DFT results

zinc-blende ZnS [F-43m], +2.4% biaxial strain in the (001) plane / LDA / harmonic average of the effective mass of holes over crystal directions: 0.340 m0 / ΔE vs. the undeformed cell: 6.209 meV atom⁻¹ [measured: unstrained ZnS (zincblende, F-43m): hole mass 0.59 m_e (300 K)]